[LDA] perovskite (SrTiO3)_4 containing 1 Sr-site La and 1 Ti-site Al, lowest arrangement found, (111) film at 0% biaxial strain, space group P1, pseudocubic axes a ≤ b ≤ c (remark: not checked against measurements; functionals disagree on how polar it is; for one orientation of the dopants; omits the quantum motion that keeps real SrTiO3 non-polar; includes local shifts around the defects): average Ti polar off-centering along a = 0.001 Å, average polar displacement of Ti along b = 0.007 Å, average polar displacement of Ti along c = 0.005 Å
[PBEsol] anatase TiO2 supercell of 8 formula units with 1 Ti replaced by Y and 1 Li added interstitially, space group P1, fully optimized lattice, most stable atomic arrangement found, axes referred to ideal anatase with a ≤ b (remark: not checked against measurements; functionals give different space groups; includes local shifts around the defects): average Ti polar off-centering along a = 0.028 Å, average polar displacement of Ti along b = 0.014 Å, average polar displacement of Ti along c = 0.066 Å